Formula	Space group	Case	Method	Remark	Result
water-solvated [Mo(C4H3O6)(OH)(H2O)2] complex	-	octahedral, triplet, ligand bound by 1 alcohol O and 2 carboxyl O, protonated at alcohol O; ligand, in any protonation state: L-tartrate	B3LYP-D4/C-PCM with no outer waters	-	length of the O–H bond to the most positive H atom 0.974 Å; zero-point energy 376.0 kJ/mol; CN(Mo) 6
a free-standing (100) film of 6 cation layers cut from antipolar orthorhombic (Pbca) HfO2	-	indexed on a 10.0 × 5.2 × 5.0 Å cell, with 2 × (O replaced by NH) on each face per 26 Å² cell	HSE06 on r2SCAN+rVV10 geometries	not checked against measurements; the bare film is only metastable; sensitive to the arrangement of H	shift in bulk-based ionization potential from the bare-slab value (averaged over both surfaces) -1.71 eV
gallium(III) arsenide	-	sulfur dopant on an arsenic site adjacent to a missing gallium atom, charge -2, atom: Ga with 1 S at 2.37 Å and 3 As at 2.45 to 2.46 Å, 2.4 Å from the defect	PBEsol ΔSCF on r2SCAN geometries	such values missed their lab check, which had only other elements; one k-point can split like atoms by about 0.3 eV	Ga 2p XPS chemical shift relative to the defect-free host -0.13 eV
vanadium aluminum carbide	No. 194	bound O–vacancy pair, with the vacancy on the C site,	r2SCAN+rVV10 on rescaled r2SCAN geometries	not checked against measurements	common logarithm of the vacancy content per matrix atom that puts half of the O in O–vacancy complexes at 100 °C -18.8; common logarithm of the vacancy content per matrix atom that puts half of the O in O–vacancy complexes at 400 °C -10.7; common logarithm of the vacancy content per matrix atom that puts half of the O in O–vacancy complexes at 800 °C -7.0
Si(110) capped by a monolayer of F, one on each topmost Si	-	etch step (*Si)SiF3 + Cl(g) → *Si• + SiClF3(g) (Cl• breaking the last Si-Si back bond; once the site has reacted with 2 F2), lateral cell area of 1.25 nm²	RPBE//r2SCAN+rVV10	not checked against measurements; without the halogen atom's spin-orbit coupling	adsorption energy before reaction (negative if bound) -0.02 eV; reaction energy from the separated reactants to the separated products -4.63 eV; reaction energy to the adsorbed products, referenced to the separated reactants, excluding desorption -4.10 eV
gaseous RhH2F	-	name: fluorodihydridorhodium	binary-encounter-Bethe (BEB) theory on G0W0 levels//ωB97X-D3(BJ)	not checked against measurements; a species has a lower, rearranged form	total electron ionization (EI) cross-section maximum 8.36 Å²; electron ionization (EI) cross-section peak energy 86 eV
intermediate minimum on the potential energy surface for the gas-phase oxidative addition CoCl2 + N2H4 → Co(NH2)2Cl2	-	quartet, with both the old and the new bonds	ωB97X-D3(BJ)	-	internuclear distance R(N-N) of the bond that undergoes scission 1.44 Å; Mayer index for the N–N bond that undergoes scission 0.98; Co···N separation for the shorter bond made in the reaction 2.14 Å; Mayer bond order of the shorter Co-N bond formed in the reaction 0.30; internuclear distance R(Co–N) for the longer bond formed on going from reactants to products 2.15 Å; cobalt–nitrogen Mayer bond order for the longer bond formed during the reaction 0.29
α-Al2O3	R-3c	C on Al's site next to Zr on Al's site, charge -1, spin 1/2, about C1 symmetry, nucleus: Zr with 7 O at 1.91 to 2.82 Å and 1 C at 2.24 Å, part of the defect, 2.24 Å from the atom with the most spin	HSE06	this charge is never the stable one	f-orbital spin population in the atom's PAW sphere 0.001 electrons
an extra Zr atom in amorphous Ni50Zr50	-	relaxed from the largest voids, mean over sites	PBEsol on r2SCAN geometries	not checked against measurements; a learned potential made the glass	solution energy relative to bulk Zr 0.28 eV; transition-state solution energy for the easiest hop, relative to bulk zirconium 1.44 eV
amorphous In-Ga-Zn oxide (In:Ga:Zn = 1:2:1)	-	O atom (neighbours Ga at 1.81 Å (which has 4 O), In at 2.07 Å (4 O), In at 2.42 Å (6 O); 2.03 Å from the defect) at an O vacancy (charge +2; the missing O was bonded to 1 In and 2 Ga; nearest metals Ga at 2.0 Å, In at 2.4 Å, Ga at 3.0 Å, Ga at 3.1 Å and Ga at 3.2 Å)	HSE06 on r2SCAN geometries	such values missed their lab check; a learned potential made the glass	¹⁷O QCC (C_Q) 6.38 MHz; η (EFG) 0.38
the reaction C2* → 2 C* on Al/Co-terminated CoAl(110) precovered with 3.3 I per nm²	-	0.91 nm² cell	rev-vdW-DF2	not checked against measurements	reaction energy for separately adsorbed reactants and products -0.23 eV
[Co(C5H7O2)(H2O)4]²⁺(aq) + e⁻ ⇌ [Co(C5H7O2)(H2O)4]⁺(aq)	-	ligand, in any protonation state: acetylacetonate	ωB97M-V/SMD//B3LYP-D4 with no outer waters and a literature proton hydration energy	this method missed its lab check; the method's mean absolute error on like measurements is 0.49 V	E⁰ vs. standard hydrogen electrode 1.92 V
single adatom of Sn on a one-layer-thick MoTe2 sheet	-	-	r2SCAN+rVV10	functionals disagree on its spin	dTS(ad–Te), shortest, lowest-barrier hop 2.98 Å; hTS of the easiest hop (zero at the clean surface's outermost atom) 2.40 Å; q_Bader at the saddle point of the easiest hop 0.33 e; Hirshfeld spin moment (absolute value) of the diffusing adatom at the top of the lowest hopping barrier 0.96 μB
interstitial H at the metastable form of the coincidence interface of Si-terminated NiSi2(111) with O-terminated α-quartz SiO2(0001)	-	A = 0.88 nm² per solute, coincidence lattice of 7:4 surface meshes, azimuthal rotation 19.1°, SiO2 strained by 2.4% and 2.4%	PBEsol	the same calculation in r2SCAN missed its lab check; an idealized interface, with no sites tried inside the SiO2; the partner has distorted; the clean interface may be only metastable; may depend strongly on the coverage; the conductor would break within itself first; the fracture surfaces are metastable; the bare oxygen-rich face may have a lower form	Rice-Wang strengthening energy per solute atom (positive = strengthening, negative = embrittling), solute remaining on the NiSi2 surface -0.38 eV
cubic yttria	-	manganese dopant on an yttrium site, Y site with O coordination number 6 and average bond distance 2.28 Å, supercell moment 3 μB for charge +1, 4 μB for charge 0	r²SCAN	-	mass-weighted displacement ΔQ between charge states +1 and 0 2.93 amu^½ Å; maximum displacement of any atom between the q = +1 and q = 0 geometries 0.39 Å
platinum	No. 225	[010] step on the (100) surface, unreconstructed monolayer-high step modeled by a (701) vicinal slab with 13.7 Å terraces, at the Pt site having 6 neighbors within a radius of 3.32 Å	PBEsol	-	displacement u⊥ from the bulk lattice site (normal to the vicinal plane, positive outwards) -0.19 Å; mean bond strain with respect to the bulk crystal -3.5 %; centroid of the occupied d-projected DOS with respect to EF -2.50 eV
gaseous [LiI]2	-	name: lithium iodide dimer	binary-encounter-Bethe (BEB) theory on G0W0 levels//ωB97X-D3(BJ)	not checked against measurements	electron ionization (EI) cross-section peak energy 48 eV
gas-phase reaction HfCpCl3 + Si(OH)(OSiH3)3 → Hf(OH)Cl3 + Si(OSiH3)3(cyclo[CHCHCHCHCH])	-	second reactant: a molecular model of a lone silanol; surface modeled: silica	ωB97X-D3(BJ)	-	reaction entropy ΔSr (298 K, 1 bar) -14.8 J/(mol K); reaction zero-point energy change ΔE_ZPE -5.6 kJ/mol
hafnon (hafnium orthosilicate)	-	phosphorus dopant on a silicon site adjacent to an yttrium dopant on a hafnium site, charge -1, spin 1/2, about C1 symmetry, nucleus: Hf with 8 O at 2.08 to 2.28 Å, 3.45 Å from the atom with the most spin	DD-PBE0 on HSE06 geometries	this charge is never the stable one	Voronoi atomic spin population ρ 0.005 electrons
reaction MoHCp(CO)3* → MoHCp(CO)2* + CO* on Mo(110) precovered with 1.7 (Cp) per nm²	-	simulation cell of 1.75 nm² in the surface plane	optB88-vdW//rev-vdW-DF2	the same calculation in rev-vdW-DF2 missed its lab check on clean surfaces' barriers; an earlier saddle may be higher; the clean surface's value is doubtful	TS energy shift, covered minus clean surface, gas-referenced -0.08 eV
cubic boron nitride	-	carbon dopant on a boron site adjacent to a magnesium dopant on a boron site, Cs geometry, charge q = 0	PBEsol at r2SCAN's lattice	-	d_min(C–N) at the defect 1.431 Å
reactant adduct in the vapor-phase protolysis step Ta(CH3)3Cl2 + CH3OH → Ta(CH3O)(CH3)3Cl + HCl	-	multiplicity: singlet	r2SCAN-D4//ωB97X-D3(BJ)	not checked against measurements	enthalpy at 298 K with respect to the infinitely separated reactants -29.8 kJ/mol
clean (010) facet of α-MoO3	-	ligand transfer O* + WOF4 → O-WOF3* + F*, which hands F to a top Mo atom (originally bonded to 6 O), lateral cell area of 1.29 nm²	RPBE//r2SCAN+rVV10	not checked against measurements; a higher saddle may lie on the way; a lower path may exist; the slab may be too thin	barrier height measured from the adsorbed state 1.53 eV; saddle-point energy relative to the separated reactants 1.75 eV; reverse reaction barrier 0.12 eV; overall barrier height, max(Ej − Ei) for state j after state i 1.75 eV
Ba-Ta co-doped m-ZrO2 (P21/c), 6.25 cat% Ba and 12.5 cat% Ta	-	zero stress, one Zr26Ta4Ba2O64 special quasirandom structure (SQS)	r²SCAN	not checked against measurements	shortest pseudocubic lattice parameter 5.208 Å; middle pseudocubic lattice parameter 5.230 Å; longest cell edge in the pseudocubic setting 5.364 Å